Simulation summary

| crystal | symmetry | theory | result | lab value |
|---|---|---|---|---|
| Sr4GeS5 | P21/m | r2SCAN+rVV10 | electron effective mass 0.35 electron masses | - |
| CuBaKO3 | Imm2 | DFT (PBE) | volume 16.9 Å³ per atom | - |
| HfCaLi2O4 | I-4m2 | r2SCAN meta-GGA | volume 11.7 Å³ per atom | - |
| CdNa2Se2 | I-42d | r2SCAN+rVV10 | density 4.12 g/cm³; cohesive energy 2.84 eV/atom | - |
| Al2YGe2 | P-3m1 | DFT (PBE) | formation energy -0.42 eV per atom | - |
| Be2CuNi | Fm-3m | r2SCAN meta-GGA | computed band gap 0.00 eV | - |
| PtTaSi | Pnma | r2SCAN meta-GGA | volume 15.1 Å³ per atom | - |
| AuHgF5 | P-1 | optB86b-vdW | formation energy -1.26 eV per atom | - |
| AlScCO | R-3m | r2SCAN+rVV10 | formation energy -1.95 eV per atom | - |
| SnSr2Se3S | Ama2 | r2SCAN+rVV10 | formation energy -1.59 eV per atom | - |
| SrNH | R3m | r2SCAN meta-GGA | electronic permittivity by r2SCAN 4.35 | - |
| BiHgThN | P4/nmm | DFT-LDA | magnetic moment 0.00 μB per atom | - |
| SrZn2As2 | P-3m1 | r2SCAN+rVV10 | hole mass in the heaviest direction 0.62 mₑ; holes' distance to the next band at their edge 0.00 eV; electrons' least distance to the next band, among the states near their edge 0.57 eV; holes' least distance to the next band, among the states near their edge 0.00 eV; mean mass of the heavier carrier 0.33 mₑ | - |
| Os4SrSb12 | Im-3 | a learned potential, quasi-harmonic to first order, on a structure that the potential relaxed and DFT didn't | thermal expansion along c at 300 K by a learned potential 7.7 10⁻⁶/K | - |
| BiPO4 | C2/c | r2SCAN+rVV10 | density 7.22 g/cm³; energy above competing phases 37 meV/atom; cohesive energy 5.03 eV/atom | BiPO4 (P21/m): density 6.323 g/cm³ |
| Tm4Pt17Al3 | Pmmm | r2SCAN meta-GGA | formation energy -1.11 eV per atom | - |